Computed values

Calculations on rhombohedral Ta2WCo9 (R3m) (+0.75% uniaxial strain along [11-20]) with PET-OMat-S (machine-learned potential) yield an E_strained − E_unstrained of 0.608 meV atom⁻¹ and an applied uniaxial stress (σ > 0 for tension) of 2.235 GPa.